rev-vdW-DF2//r2SCAN+rVV10 gives the etch step (*O)3SiF + HF(g) + NH3(g) → (*O)2SiF2 + *OH + NH3(g) (HF breaking the Si-O back bond, with NH3 as the proton's relay) on amorphous SiO2 with 1.4 free OH per nm² (at the Si that starts bonded to F at 1.58, O at 1.63, O at 1.63 and O at 1.65 Å, whose 1.65 Å bond breaks, 1.45 nm² cell) (remark: r2SCAN+rVV10 missed its lab check on barriers; a barrierless path may exist; a higher saddle may lie on the way; one patch of a glass that a learned potential made; one site of one small amorphous model; the saddle covers only a later part of the step; the saddle covers only part of the step; the surface is metastable, as it has a lower form) a reverse barrier from the adsorbed products of 1.03 eV.